rhombohedral Ge3C(11-20) slab (R3m), 5.5 Å thick film | GGA-PBE | γ_surf 0.65 J/m2
rhombohedral Ga3AlP2As2(11-20) slab (R3m), 7.9 Å thick film | DFT-LDA (remark: doubtful: it includes the strain energy of another functional's geometry) | γ_surf 0.90 J/m2
FeNi (R-3m), (11-20) surface, 5.0 Å film | SevenNet-l3i5 (machine-learned potential) | γ_surf 2.05 J/m2
tetragonal PtPd2(001) slab (I4/mmm), 17.8 Å thick film | GGA-PBE | γ_surf 1.58 J/m2
B2 MgPd(110) slab, 9.0 Å thick film | LDA (VWN) (remark: doubtful: it includes the strain energy of another functional's geometry) | γ_surf 1.35 J/m2
TeSe (C2), (100) surface, 16.5 Å film | GGA-PBE | γ_surf 0.35 J/m2
orthorhombic ordered Ge0.5Sn0.5O2(100) slab (Cmmm), 9.8 Å thick film | DFT-LDA | γ_surf 1.52 J/m2
trigonal Nb2CN(11-20) slab (P3m1), 4.9 Å thick film | PET-OMat-S (machine-learned potential) | γ_surf 1.33 J/m2